Simulation summary

Formula, Space group, Theory, Calculated smallest direct gap [eV]
Br₂F₄Rb₂Ru, P1̄, HSE06 hybrid DFT, 2.13